As2Se3 in C2/m, B on Se's site, on the 4i site with 3 As neighbours at a mean 2.64 Å | r²SCAN+rVV10 with HSE06 band edges (remark: a charge may not be stable; a lower state may be missing; a further charge may be stable; this method missed its lab check) | highest stable charge 3 e